crystal	symmetry	case	functional	V/N [Å³/atom]
Ta3Co8Al	C2/m	at 4.5 GPa	PBEsol	11.6
Ru6AgNi	P-6m2	-	MACE-MPA-0 (machine-learned potential)	13.8
Tm2Er7V10Ge10	Immm	-	PBE	18.7
Zn₂HfSiO₆	P2₁/c, monoclinic	-	SevenNet-0 (machine-learned potential)	10.0